DFT results

According to r2SCAN meta-GGA, Hf6VRh5 (space group Pmmn, no. 59) has a density of states at the Fermi level of 0.47 per eV per atom.
At the r²SCAN+rVV10 level, Y6SnGe2Se3 (space group C2/m, no. 12) shows a density of states at the Fermi level of 0.17 per eV per atom.
According to r2SCAN meta-GGA, Y3RhC4 (space group Immm, no. 71) has a density of states at the Fermi level of 0.42 per eV per atom.
At the r2SCAN meta-GGA level, SrPt2Zn9 (space group I4_1/amd, no. 141) shows a density of states at the Fermi level of 0.51 per eV per atom.
At the r2SCAN meta-GGA level, Sc2HfAg (space group P4/mmm, no. 123) shows a density of states at the Fermi level of 0.96 per eV per atom.
At the r2SCAN meta-GGA level, Ta11O2 (space group P1, no. 1) shows a density of states at the Fermi level of 0.60 per eV per atom.
According to r2SCAN meta-GGA, PdPtZn2 (space group Fm-3m, no. 225) has a density of states at the Fermi level of 0.35 per eV per atom.
At the r2SCAN meta-GGA level, GaHfSe (space group P4/nmm, no. 129) shows a density of states at the Fermi level of 0.41 per eV per atom.
At the r2SCAN meta-GGA level, BaZn2GaP (space group I4mm, no. 107) shows a density of states at the Fermi level of 0.16 per eV per atom.
At the r2SCAN meta-GGA level, Mg6Pd2Ag (space group P-3m1, no. 164) shows a density of states at the Fermi level of 0.34 per eV per atom.
At the r²SCAN+rVV10 level, Y4PtTeSe2 (space group P2/m) shows a density of states at the Fermi level of 0.55 per eV per atom.
At the r2SCAN meta-GGA level, Ta4NiGe (space group P4/mcc, no. 124) shows a density of states at the Fermi level of 0.65 per eV per atom.
According to r²SCAN+U, Sr8CoFe7O24 (space group Pm-3m, no. 221) has a density of states at the Fermi level of 0.12 per eV per atom.
According to r2SCAN meta-GGA, Ag2AuV3S6 (space group P-62m, no. 189) has a density of states at the Fermi level of 0.063 per eV per atom.
According to r2SCAN meta-GGA, CaCu2Zn2 (space group I4/mmm, no. 139) has a density of states at the Fermi level of 0.40 per eV per atom.
At the r2SCAN meta-GGA level, Sc3Si (space group P4_2/n, no. 86) shows a density of states at the Fermi level of 0.94 per eV per atom.
At the r2SCAN meta-GGA level, Ta2VMo (space group Fm-3m) shows a density of states at the Fermi level of 0.78 per eV per atom.
At the r2SCAN meta-GGA level, Sc3CoGa5 (space group P-62m, no. 189) shows a density of states at the Fermi level of 0.32 per eV per atom.
At the r2SCAN meta-GGA level, Ca2Pd3PtGa4 (space group P-4m2, no. 115) shows a density of states at the Fermi level of 0.50 per eV per atom.
According to r2SCAN meta-GGA, KRa4F10 (space group I4/m) has a density of states at the Fermi level of 1.12 per eV per atom.
At the r2SCAN meta-GGA level, MgTiRh2 (space group Fm-3m, no. 225) shows a density of states at the Fermi level of 0.14 per eV per atom.
According to r2SCAN meta-GGA, V5Cr4Ni (space group P4/mmm, no. 123) has a density of states at the Fermi level of 0.82 per eV per atom.
At the r2SCAN meta-GGA level, ordered Ba0.25Sr0.75Zn2 (space group P3m1, no. 156) shows a density of states at the Fermi level of 0.52 per eV per atom.
At the r2SCAN meta-GGA level, ReTc (space group P-6m2, no. 187) shows a density of states at the Fermi level of 0.81 per eV per atom.